We ran r²SCAN+rVV10 on HNMe2 adsorbed on bare GaN(10-10) (undissociated, 1.01 molecules/nm²) and found that its shortest N-Ga bond length between adsorbate and surface is 2.05 Å, its shortest N-H···N hydrogen bond length, from the adsorbate's H to the acceptor is 1.92 Å, its largest Δr(N–H) upon adsorption is 0.031 Å, its largest Δr(C–N) upon adsorption is 0.020 Å and its largest Δr(C–H) upon adsorption is -0.012 Å. When HNMe2 adsorbed on amorphous InGaZnO4 with 6.9 OH per nm² (coverage 0.86 per nm², intact) is calculated with r²SCAN+rVV10 (remark: one small patch, and a learned potential made the glass; the surface is metastable, as it has a lower form), the shortest N-Ga bond length between adsorbate and surface is 2.18 Å, the closest H···O hydrogen-bonding contact, adsorbate N-H as donor is 1.97 Å, the largest Δr(C–N) upon adsorption is 0.020 Å and the largest Δr(N–H) upon adsorption is 0.013 Å. When aniline adsorbed on bare In0.5Ga0.5As(110) (undissociated, 0.69 molecules/nm²) is calculated with r²SCAN+rVV10 (remark: the alloy is an ordered stand-in), the shortest N-Ga bond length between adsorbate and surface is 2.21 Å, the largest Δr(C–N) upon adsorption is 0.040 Å, the largest Δr(N–H) upon adsorption is 0.018 Å and the largest C-C bond length change upon adsorption is -0.011 Å. When Ga(NMe2)3 adsorbed on hydroxylated β-Ga2O3(010), with 5.8 terminal OH and 5.8 bridging OH per nm² (undissociated, 0.73 molecules/nm²) is calculated with r²SCAN+rVV10 (remark: at best metastable, as a reacted form is lower in r2SCAN+rVV10), the shortest N-Ga bond length between adsorbate and surface is 2.21 Å, the shortest Ga-O bond length between adsorbate and surface is 1.91 Å, the shortest H···N hydrogen-bond distance (surface O-H donor) is 1.62 Å, the largest Δr(Ga–N) upon adsorption is 0.152 Å, the largest Δr(C–N) upon adsorption is 0.032 Å and the largest Δr(C–H) upon adsorption is -0.010 Å.